Computed values

PET-OMat-S (machine-learned potential) run on La8Bi2Sb3AsTe2 (P-1) finished: isotropic shear modulus μ (Hill approximation) = 27.30 GPa, Hill Young's modulus EH = 69.71 GPa, Γ-point frequency of the computational cell's topmost phonon branch = 138.2 cm⁻¹, enthalpy of mixing ΔH_mix from the P-1 end members La4BiAs2Te and La4BiSb2Te = -1.028 meV/atom, polycrystalline Poisson's ratio ν (Hill average) = 0.277, longitudinal sound velocity vl (polycrystalline) = 3.642 km s⁻¹
DFT (PBEsol) run on K2AuAgO4 (Amm2, No. 38) finished: isotropic shear modulus μ (Hill approximation) = 15.45 GPa, Hill Young's modulus EH = 40.10 GPa, polycrystalline Poisson's ratio ν (Hill average) = 0.297, longitudinal sound velocity vl (polycrystalline) = 3.311 km s⁻¹, polycrystalline transverse sound velocity = 1.778 km s⁻¹
SevenNet-0 (machine-learned potential) run on Hf6InPb (P-6m2) finished: isotropic shear modulus μ (Hill approximation) = 8.60 GPa, Hill Young's modulus EH = 25.12 GPa, Γ-point frequency of the computational cell's topmost phonon branch = 120.0 cm⁻¹, polycrystalline Poisson's ratio ν (Hill average) = 0.461, longitudinal sound velocity vl (polycrystalline) = 3.022 km s⁻¹, polycrystalline transverse sound velocity = 0.813 km s⁻¹
PET-OMat-S (machine-learned potential) run on ordered Ru2Si0.5Ge0.5 (Pmn21, No. 31) finished: isotropic shear modulus μ (Hill approximation) = 98.00 GPa, Hill Young's modulus EH = 259.1 GPa, Γ-point frequency of the computational cell's topmost phonon branch = 348.9 cm⁻¹, enthalpy of mixing ΔH_mix from the Pnma end members Ru2Si and Ru2Ge = 6.397 meV/atom, polycrystalline Poisson's ratio ν (Hill average) = 0.322, longitudinal sound velocity vl (polycrystalline) = 6.038 km s⁻¹
PET-OMat-S (machine-learned potential) run on BaZnGe3 (I4mm, No. 107) finished: isotropic shear modulus μ (Hill approximation) = 19.73 GPa, Hill Young's modulus EH = 52.21 GPa, C11 = 70.63 GPa, C12 = 47.34 GPa, C13 = 31.05 GPa, C33 = 82.88 GPa
PET-OMAD-S (machine-learned potential) run on MgBeSi2As4 (I-4, No. 82) finished: isotropic shear modulus μ (Hill approximation) = 36.65 GPa, Hill Young's modulus EH = 93.32 GPa, C11 = 102.2 GPa, C12 = 50.99 GPa, C13 = 52.41 GPa, C33 = 101.2 GPa
PET-OMat-S (machine-learned potential) run on Ca6SbP5 (P31m, No. 157) finished: isotropic shear modulus μ (Hill approximation) = 25.75 GPa, Hill Young's modulus EH = 65.63 GPa, Γ-point frequency of the computational cell's topmost phonon branch = 360.2 cm⁻¹, enthalpy of mixing ΔH_mix from the P-62m end members CaP and CaSb = 36.91 meV/atom, polycrystalline Poisson's ratio ν (Hill average) = 0.275, longitudinal sound velocity vl (polycrystalline) = 5.460 km s⁻¹
PET-OMat-S (machine-learned potential) run on MgHgZnTe3 (Imm2) finished: isotropic shear modulus μ (Hill approximation) = 15.12 GPa, Hill Young's modulus EH = 39.85 GPa, polycrystalline Poisson's ratio ν (Hill average) = 0.318, longitudinal sound velocity vl (polycrystalline) = 3.194 km s⁻¹, polycrystalline transverse sound velocity = 1.650 km s⁻¹, elastic Debye temperature θD = 170.5 K